DFT results

According to PBEsol, monoclinic Li2AlGaI8 (C2) (+1.5% strain along [001], no Poisson relaxation) (remark: without LO-TO splitting) has a highest phonon wavenumber at q = 0 (without LO–TO splitting) of 337 cm⁻¹.

According to r2SCAN, tetragonal Li2PbGeS4 (I-42m) (-1.2% axial strain in the [001] direction) has a lowest q = 0 optical phonon frequency ν_opt (minus sign if imaginary) of 18.54 cm⁻¹, a mean high-frequency relative permittivity of 6.713, a static refractive index n(0) averaged over directions of 2.591 and a signed birefringence (n_ε − n_ω) of 0.031.